- LaBiAl2O6 [I-42m]: revTPSS atomic volume 10.8 Å^3/atom
- ScNbN₂I₂ [P6̄m2], under uniaxial strain of -1.5% in the [0001] direction: PBE+D3(BJ) atomic volume 19.2 Å^3/atom